First-principles data

| formula | space group | system | functional | result |
|---|---|---|---|---|
| tantalum tungsten carbide (TaWC2) | R-3m, No. 166 | biaxially strained by -4.5% in the (10-10) plane | PBE | lattice parameter a 3.197 Å; c 14.62 Å; density 15.67 g/cm^3; average nearest-neighbor distance 2.156 Å; shortest W–neighbor distance in the first coordination shell 2.151 Å; longest W–X distance (X = first-shell neighbor) 2.206 Å |
| chromium iron phosphide (CrFe2P) | I-4, No. 82 | - | PBE | lattice parameter a 9.007 Å; c 4.387 Å |
| Mn-Co-Pd-Ni compound MnCoPd3Ni3 | P-4m2, No. 115 | biaxially strained by +1% in the (001) plane | PBEsol | lattice parameter a 3.691 Å; c 7.341 Å; density 10.12 g/cm^3; average nearest-neighbor distance 2.584 Å; shortest Ni–neighbor distance in the first coordination shell 2.569 Å; longest Ni–X distance (X = first-shell neighbor) 2.618 Å |
| lanthanum iron titanium oxide (La3Fe5TiO14) | P321, No. 150 | - | PBE+U | lattice parameter a 8.294 Å; c 5.235 Å |
| tungsten molybdenum selenide (WMoSe4) | P2_1/m, No. 11 | -1.2% uniaxial strain parallel to [100] | PBE+D3(BJ) | lattice parameter a 5.838 Å; unit-cell edge length b 3.288 Å; c 12.66 Å; density 8.162 g/cm^3; average nearest-neighbor distance 2.543 Å; shortest Mo–neighbor distance in the first coordination shell 2.509 Å |
| Cu2MgSiO4 | P-3m1, No. 164 | external pressure of 9 GPa | PBE | lattice parameter a 2.870 Å; c 11.55 Å; density 4.907 g/cm^3; average nearest-neighbor distance 1.830 Å; shortest Si–neighbor distance in the first coordination shell 1.877 Å; longest Si–X distance (X = first-shell neighbor) 1.877 Å |
| europium zinc arsenide (EuZnAs) | P2_13, No. 198 | - | PBE+U | lattice parameter a 6.756 Å |
| Gd-Au-Ag-In compound GdAuAgIn4 | Pnma, No. 62 | - | PBE+U | lattice parameter a 18.65 Å; unit-cell edge length b 4.628 Å; c 7.702 Å |
| NiAg2In | P3m1 | at 8 GPa | PBEsol | lattice parameter a 2.887 Å; c 8.549 Å; density 10.47 g/cm^3; average nearest-neighbor distance 2.636 Å; shortest Ag–neighbor distance in the first coordination shell 2.601 Å; longest Ag–X distance (X = first-shell neighbor) 2.887 Å |
| Ti-Co-Al compound TiCo2Al | P4/mmm, No. 123 | -1.6% uniaxial strain parallel to [001] | PBEsol | lattice parameter a 2.945 Å; c 5.519 Å; density 6.687 g/cm^3; average nearest-neighbor distance 2.497 Å; shortest Ti–neighbor distance in the first coordination shell 2.496 Å; longest Ti–X distance (X = first-shell neighbor) 2.945 Å |
| YBiIn2O6 | P-3m1 | +1.5% biaxial strain in the (0001) plane | PBEsol | lattice parameter a 3.726 Å; c 12.29 Å; density 7.009 g/cm^3; average nearest-neighbor distance 2.157 Å; shortest In–neighbor distance in the first coordination shell 2.080 Å; longest In–X distance (X = first-shell neighbor) 2.152 Å |
| Sc2SeTe2 | - | sheet | PBE | lattice parameter a 4.062 Å; average nearest-neighbor distance 2.795 Å; vertical distance between the top and bottom atoms 6.702 Å; shortest Se–neighbor distance in the first coordination shell 2.641 Å; longest Se–X distance (X = first-shell neighbor) 2.641 Å |